According to PET-OMat-S (machine-learned potential), MnS (P6_3/mmc, hexagonal) (uniaxial strain ∥ [11-20]: -0.8%) has a strain energy E_s of 0.208 meV/atom and an axial stress under uniaxial loading (tensile positive) of -0.574 GPa.
At the SevenNet-l3i5 (machine-learned potential) level, NbNaOH3 (P-1, triclinic) (remark: doubtful: it relaxed to a cell whose proportions differ from the given one's by over 8%) shows a lowest zone-center optical phonon frequency (negative if imaginary) of -143.9 cm-1.
At the AM05 level, Hg2AsF (P-6m2, hexagonal) ((0001) plane strained biaxially by +1.5%) shows a theoretical band gap of 0.0 eV.
At the revPBE level, zinc-blende GaN (F-43m) (+0.5% uniaxial strain along [111]) shows a strain energy E_s of 0.279 meV/atom and an axial stress under uniaxial loading (tensile positive) of 1.612 GPa.
At the PET-OMAD-S (machine-learned potential) level, Ru ((10-10) plane strained biaxially by -3%) (remark: without LO-TO splitting) shows a highest optical phonon frequency at Γ of 310 cm-1.
At the rev-vdW-DF2 level, TaW3S8 (Imm2) (on the lattice of TaW3Se8) shows a theoretical band gap of 0.0 eV.
According to GFN1-xTB (tight binding), MoSSe (P-6m2, hexagonal) ((0001) plane strained biaxially by +0.8%) (remark: doubtful: it relaxed to a cell whose proportions differ from the given one's by over 8%) has a volume of 19 Å^3/atom.
At the rev-vdW-DF2 level, PdHfSe4 (P2/m, monoclinic) ((100) biaxial strain, ε_∥ = +3%, ε_⊥ = 0) shows a ⟨d_NN⟩ of 2.604 angstrom, a shortest bond length from Hf to its first coordination sphere of 2.676 angstrom and a longest Hf–X distance (X = first-shell neighbor) of 2.701 angstrom.
At the GGA-PBE level, Fe4RbCsAs4 (Cmmm, orthorhombic) shows a volume of 22 Å^3/atom.
At the GGA-PBE level, Al9Ir2 (P2_1/c, monoclinic) shows an average DOS within approximately ±0.4 eV of the Fermi level of 0.225 states/eV per atom.
At the HSE level, CrLiO2 (C2/m, monoclinic) shows a theoretical band gap of 4.7 eV.
According to vdW-DF2, W2Nb2SeTe7 (P3m1) (remark: doubtful) has an average DOS within approximately ±0.4 eV of the Fermi level of 0.468 states/eV per atom.
According to PET-OMAD-S (machine-learned potential), YSc2InN4 (Pmm2) (+2% biaxial strain in the (001) plane, other dimensions held) has a strain energy E_s of 12.88 meV/atom and an average in-plane normal stress (+ tensile, − compressive) of 8.013 GPa.
At the GFN1-xTB (tight binding) level, brookite TiO2 ((001) plane strained biaxially by +1%) (remark: doubtful) shows a m_e* of 2.86 m0. In the lab, unstrained TiO2 (anatase, I41/amd) shows an electron mass of 1 m_e (smallest effective mass, slightly oxygen-deficient).
At the r²SCAN level, Ni3Pt (C2/m, monoclinic) (uniaxial strain ∥ [001]: +1%) shows an average DOS within approximately ±0.2 eV of the Fermi level of 1.108 states/eV per atom, a spin polarisation in the vicinity of the Fermi level of -73.90 % and a maximum site-projected spin moment of 0.914 Bohr magnetons.
According to LDA (VWN), L12 Ni3Mn (Pm-3m, cubic) (uniaxial strain ∥ [111]: +2%) has an average DOS within approximately ±0.2 eV of the Fermi level of 1.258 states/eV per atom, a spin polarisation in the vicinity of the Fermi level of 9.55 % and a maximum site-projected spin moment of 3.041 Bohr magnetons. Measurements on unstrained Ni3Mn (Pm-3m) find an ordered moment of 3.2 μB (for Mn, ordered alloy).
According to HSE06@PBE, Hg3SO6 (P3121) (+1.2% biaxial strain in the (0001) plane) has a theoretical min. direct gap of 2.030 eV.
At the HSE06@PBE level, SnSiGeO6 (P1) (-4.5% biaxial strain in the (001) plane, other dimensions held) shows a theoretical min. direct gap of 5.081 eV.
At the rev-vdW-DF2 level, PdCl2 (C2/m) (on the lattice of CuCl2) (remark: without LO-TO splitting) shows a highest optical phonon frequency at Γ of 331 cm-1.
At the MACE-MPA-0 (machine-learned potential) level, Mg2AsI (R3m, rhombohedral) (uniaxial strain ∥ [11-20]: +3%) (remark: without LO-TO splitting) shows a highest optical phonon frequency at Γ of 320 cm-1.
According to r²SCAN, MoTiS3 (P2_1/m, monoclinic) has an average DOS within approximately ±0.2 eV of the Fermi level of 0.330 states/eV per atom.
At the PBE+D3(BJ) level, TiPtSe4 (P2/m) (at 2 GPa) (remark: doubtful) shows an average DOS within approximately ±0.2 eV of the Fermi level of 0.282 states/eV per atom.
According to GGA-PBE, Al4AgRhRu2 (R-3m, rhombohedral) has an average DOS within approximately ±0.2 eV of the Fermi level of 0.395 states/eV per atom.
According to r²SCAN, KGaSe2 (I-42d) (+0.8% biaxial strain in the (001) plane) has a strain energy E_s of 0.625 meV/atom and an average in-plane normal stress (+ tensile, − compressive) of 0.462 GPa.